SnSTe, 2D sheet by DFT (r2SCAN) => N(E) within ~0.2 eV of E_F 0.675 states/eV per atom
PbSiPAs (R3m), at 2 GPa by r2SCAN+rVV10 (remark: doubtful) => N(E) within ~0.2 eV of E_F 0.281 states/eV per atom
tetragonal SiPt (I-4m2) by DFT-PBEsol => N(E) within ~0.2 eV of E_F 0.458 states/eV per atom, avg. Fermi velocity v_F 7.545 10⁵ m/s
rhombohedral Au₅Ag₂ (R-3m) by DFT (LDA) => N(E) within ~0.2 eV of E_F 0.289 states/eV per atom